With r²SCAN, we obtain for a Zn atom (bonded to 4 O; 2.87 Å from the defect) at interstitial H (charge +1; as a hydroxyl; nearest metals Zn at 2.4 Å, Zn at 2.4 Å, Zn at 2.4 Å, Ga at 2.6 Å and Zn at 2.8 Å) in amorphous gallium zinc oxide with an atomic Ga:Zn ratio of 1:2 (remark: such values missed their lab check; a learned potential made the glass; includes a lasting rearrangement of the glass) a ⁶⁷Zn C_Q of 26.9 MHz and an EFG tensor asymmetry of 0.15. With HSE06 on r2SCAN geometries, we obtain for a Zn atom (bonded to 4 O; 2.92 Å from the defect) at an O vacancy holding one H (charge -1; as H on metal; the missing O was bonded to 2 Ga and 1 Zn; nearest metals Ga at 1.6 Å, Zn at 2.0 Å, Ga at 2.9 Å, Zn at 3.0 Å and Zn at 3.3 Å) in amorphous Ga-Zn oxide (Ga:Zn = 1:5) (remark: such values missed their lab check; a learned potential made the glass; metals trap two of the electrons, and in HSE06 such forms are almost never as stable as charge +1) a ⁶⁷Zn C_Q of 47.4 MHz.